Simulation summary

| Formula | Space group | Case | Functional | Remark | Isotropic ¹¹⁵In hyperfine coupling a [MHz] | Axial ¹¹⁵In hyperfine coupling b (A∥ = a + 2b) [MHz] |
|---|---|---|---|---|---|---|
| monoclinic InGaZnO₄ | No. 10 | O self-interstitial, Ga and Zn ordered in rows, charge +1, spin 1/2, about Cs symmetry, nucleus: In with 6 O at 2.12 to 2.31 Å, 2.31 Å from the atom with the most spin | PBEsol on HSE06 geometries | the state is in doubt; the isotropic part lacks core polarization | -20.9 | -0.58 |
| bixbyite In2O3 | Ia-3 | Mn on In's site, charge 0, spin 2, on the In site with 6 O at a mean 2.19 Å, about C2 symmetry, nucleus: In with 6 O at 2.10 to 2.23 Å, 3.87 Å from the atom with the most spin, mean of 2 alike | DD-PBE0 on HSE06 geometries | the isotropic part lacks core polarization | 5.33 | 0.40 |